First-principles data

Q: What does r2SCAN+SOC give for a neutral vacant platinum site (Va_Pt) (site 5 of 5) in La2Pt8P (Cm) (33-atom host supercell)?
A: The DOS within ~0.4 eV of E_F is 0.456 states/eV per atom.

Q: What does DFT (r2SCAN) give for VAu15Cu16 (I4/mmm)?
A: The DOS within ~0.4 eV of E_F is 0.328 states/eV per atom, the degree of spin polarisation around E_F is 13.62 % and the maximum local spin moment is 2.522 μ_B.

Q: What does PET-MAD-S 1.6 (machine-learned potential) give for V4Al5Ga (P-1)?
A: The E_form is -0.26 eV per atom.

Q: What does hybrid DFT (HSE06) give for a neutral sodium-on-potassium antisite defect (Na_K) (6-fold site) in K3NaP2O6F2 (P-3m1) (42-atom host supercell)?
A: The calculated widest gap in the density of states around E_F is 6.449 eV and the calculated electronic gap between occupied and empty levels is 6.449 eV.